Simulation summary

## Y3NiIn5 (space group P-62m)
PET-OMat-S (machine-learned potential) results
Voigt–Reuss–Hill shear modulus: 36.46 GPa
Young's modulus (Voigt–Reuss–Hill average): 91.84 GPa
c11: 103.1 GPa
c12: 43.06 GPa
c13: 46.49 GPa
c33: 95.15 GPa

## monoclinic BaCu4P2 (space group C2/m, monoclinic)
r2SCAN meta-GGA results
lattice parameter a: 3.963 Å
b lattice parameter: 15.24 Å
c-axis lattice parameter: 4.009 Å
ρ_calc: 6.220 g/cm³
mean NN distance: 2.436 Å
β angle of the conventional unit cell: 90.03 °

## tetragonal LaSbO4 (space group I41/a, tetragonal)
optB88-vdW results
remark: doubtful: it includes the strain energy of another functional's geometry
formation energy from the elements: -2.4 eV/atom

## trigonal ordered Hg0.25Zn0.75S0.5Se0.5 (space group P3m1, trigonal), neutral Hg vacancy (V_Hg) (next to 4 Se), 48-atom cell, from the pure elements
PET-OMat-S (machine-learned potential) results
E_f: 0.9 eV

## AgCo2NiF8, (010) film, about 10 Å thick (on the ordered crystal's own axes), with H for the outermost F
HISS results
maximum local spin moment: 2.743 Bohr magnetons

## ZrIrSi (space group Pnma)
vdW-DF2 results
average DOS within approximately ±0.4 eV of the Fermi level: 0.548 states/eV per atom

## LaRuSn (space group C2/m), (001) surface, 19.9 Å film
HSE06 hybrid DFT results
average DOS within approximately ±0.2 eV of the Fermi level: 0.252 states/eV per atom

## monoclinic Ta2Nb9 (space group C2/m, monoclinic)
DFT (PBEsol) results
average DOS within approximately ±0.4 eV of the Fermi level: 1.388 states/eV per atom

## SrGaAlSe4 (space group P4/nbm), (100) surface, 11.5 Å film
PET-OMat-S (machine-learned potential) results
surface formation energy: 0.2 J/m2

## cubic La2RuPd (space group Fm-3m, cubic), neutral antisite Pd on the La sublattice (Pd_La), 32-atom cell, from the pure elements
DFT (PBEsol) results
E_f: 1.6 eV

## tetragonal CaAl2Te4(100) surface (space group I422, tetragonal), 12.0 Å film
HSE06 hybrid DFT results
mean NN distance: 2.725 Å
slab thickness between the outermost nuclei: 11.19 Å
minimum distance between any two atoms: 2.612 Å

## Ba2Ag4SnGe3 (space group P-4m2)
HSE12s results
average DOS within approximately ±0.4 eV of the Fermi level: 0.448 states/eV per atom